aqueous [Zn(C3H5O3)(H2O)5]⁺, octahedral, singlet, ligand bound by 1 carboxyl O, protonated at alcohol O; ligand, in any protonation state: L-lactate / ωB97M-V/SMD//B3LYP-D4 with no outer waters / Zn–O(carboxyl) Wiberg bond index: 0.14 / lowest Zn–O(H2O) WBI: 0.10 / Zn–H₂O Wiberg bond order (highest value): 0.12
aqueous [Zn(C2H2O2S)(H2O)4] complex, octahedral, singlet, ligand bound by 1 carboxyl O and 1 thiol S; ligand, in any protonation state: thioglycolate / ωB97M-V/SMD//B3LYP-D4 with no outer waters / Zn–O(carboxyl) Wiberg bond index: 0.12 / Wiberg bond order from Zn to the ligand's thiol S: 0.30 / lowest Zn–O(H2O) WBI: 0.07 / Zn–H₂O Wiberg bond order (highest value): 0.09